First-principles data

ordered Si0.5Ge0.125Sn0.375 (#25) ((010) plane strained biaxially by +0.8%) was studied in MACE-MPA-0 (machine-learned potential), where its E(ε) − E(0) equals 0.984 meV per atom and its average of the two in-plane principal stresses (tension taken as positive) equals 0.757 GPa.

Within PBEsol, Cd2 Hg1 S1 Se3 Zn1 (#25) ((001) biaxial strain, ε_∥ = +2.4%, ε_⊥ = 0) is found to have an E(ε) − E(0) of 10.38 meV per atom and an average of the two in-plane principal stresses (tension taken as positive) of 2.550 GPa.

thallium hexafluoroarsenate (#148) ((11-20) plane strained biaxially by +1.5%) was studied in PET-OMat-S (machine-learned potential), where its E(ε) − E(0) equals 0.458 meV per atom and its average of the two in-plane principal stresses (tension taken as positive) equals 0.328 GPa.

Within r2SCAN, B3 N1 P2 (#44) ([010] axis strained uniaxially by -3%) is found to have an E(ε) − E(0) of 14.65 meV per atom and a uniaxial normal stress (compression negative) of -16.42 GPa.

Within MS1, Ga2 Se2 Te1 (#109) ((100) plane strained biaxially by +4.5%) is found to have an E(ε) − E(0) of 19.01 meV per atom and an average of the two in-plane principal stresses (tension taken as positive) of 1.992 GPa.

Within GFN1-xTB (tight binding), ordered Ga0.5Al0.5P (#115) ((110) plane strained biaxially by -2.4%) is found to have an E(ε) − E(0) of 8.557 meV per atom and an average of the two in-plane principal stresses (tension taken as positive) of -2.671 GPa.

Within SCAN, Au1 Li1 O2 Te2 Y2 (#115) ([100] axis strained uniaxially by +2.4%) is found to have an E(ε) − E(0) of 4.231 meV per atom and a uniaxial normal stress (compression negative) of 2.755 GPa.

Within r2SCAN, Sn2Ge3SiN8 (R3m) (-0.75% uniaxial strain along [0001]) is found to have an E(ε) − E(0) of 0.816 meV per atom and a uniaxial normal stress (compression negative) of -3.263 GPa.

Within r2SCAN, barium lanthanum silver sulfide (BaLaAgS3) (#63) ([001] axis strained uniaxially by -1.5%) is found to have an E(ε) − E(0) of 1.411 meV per atom and a uniaxial normal stress (compression negative) of -1.150 GPa.

Within PBEsol, barium platinum arsenide (BaPt2As) (#122) (uniaxial ε_[110] = -3%, ε_⊥ = 0) (remark: doubtful) is found to have an E(ε) − E(0) of 6.759 meV per atom.

C2 O6 Sr1 Zn1 (#148) ((10-10) plane strained biaxially by +1.5%) was studied in BLYP, where its E(ε) − E(0) equals 1.742 meV per atom and its average of the two in-plane principal stresses (tension taken as positive) equals 1.556 GPa.

Within PBEsol, cubic double perovskite barium zinc tungstate ((110) plane strained biaxially by +2.4%) is found to have an E(ε) − E(0) of 11.59 meV per atom and an average of the two in-plane principal stresses (tension taken as positive) of 5.652 GPa.

Within r2SCAN, B2 Ca1 O6 Si1 (#148) ((11-20) plane strained biaxially by +2%) is found to have an E(ε) − E(0) of 6.983 meV per atom and an average of the two in-plane principal stresses (tension taken as positive) of 5.741 GPa.

Ge2SiN4 (Imma) (-2.25% biaxial strain in the (001) plane) was studied in PET-OMAD-S (machine-learned potential), where its E(ε) − E(0) equals 14.28 meV per atom and its average of the two in-plane principal stresses (tension taken as positive) equals -11.11 GPa.

Within MACE-MPA-0+D3(BJ) (machine-learned potential), tin zinc oxide (Sn3ZnO4) (#38) ((001) plane strained biaxially by -1%) is found to have an E(ε) − E(0) of 1.458 meV per atom and an average of the two in-plane principal stresses (tension taken as positive) of -1.290 GPa.

lanthanum palladium silicide (LaPdSi) (#187) (uniaxial ε_[1-100] = +2.4%, ε_⊥ = 0) was studied in PET-MAD-S 1.6 (machine-learned potential), where its E(ε) − E(0) equals 5.352 meV per atom and its uniaxial normal stress (compression negative) equals 3.135 GPa.

Within r2SCAN, pyrochlore Sc2Si2O7 (Fd-3m) (-2% biaxial strain in the (111) plane) is found to have an E(ε) − E(0) of 12.01 meV per atom and an average of the two in-plane principal stresses (tension taken as positive) of -10.88 GPa.

Within LDA+U, Cr1 Mo2 S2 Se4 (#156) ((0001) biaxial strain, ε_∥ = -3%, ε_⊥ = 0) (remark: not the ground state; doubtful) is found to have an E(ε) − E(0) of 26.80 meV per atom and an average of the two in-plane principal stresses (tension taken as positive) of -8.127 GPa.

MAX-phase Zr2InN ((0001) plane strained biaxially by +1.5%) was studied in PET-OMat-S (machine-learned potential), where its E(ε) − E(0) equals 5.710 meV per atom and its average of the two in-plane principal stresses (tension taken as positive) equals 3.260 GPa.

rubidium sodium cadmium fluoride (RbNaCdF6) (#149) ([11-20]–[0001] shear strain: +4.5%) was studied in HSEsol (remark: doubtful: the cells may differ in a second way, such as a distortion that only some of them made, so their differences needn't come from the stated change), where its E(ε) − E(0) equals -17.36 meV per atom and its shearing stress equals 0.271 GPa.

Within r2SCAN+D4, Al3 As1 N1 P1 (#156) (uniaxial ε_[1-100] = +2%, ε_⊥ = 0) is found to have an E(ε) − E(0) of 2.899 meV per atom and a uniaxial normal stress (compression negative) of 2.429 GPa.

Within PET-OMAD-S+D3(BJ) (machine-learned potential), AgTaCl6 (R-3) (-0.75% biaxial strain in the (0001) plane) is found to have an E(ε) − E(0) of 0.408 meV per atom and an average of the two in-plane principal stresses (tension taken as positive) of -0.396 GPa.

Within PET-MAD-S 1.6 (machine-learned potential), Al1 B1 N2 (#115) ((110) plane strained biaxially by +1.5%) is found to have an E(ε) − E(0) of 5.339 meV per atom and an average of the two in-plane principal stresses (tension taken as positive) of 6.931 GPa.

Within r2SCAN, lanthanum copper indium oxide (LaCu2InO4) (#164) ((0001) biaxial strain, ε_∥ = +3%, ε_⊥ = 0) is found to have an E(ε) − E(0) of 18.98 meV per atom and an average of the two in-plane principal stresses (tension taken as positive) of 5.928 GPa.